* Ni₅Zn₃Ga₂ intermetallic (Cmmm): r²SCAN incompressibility 173 GPa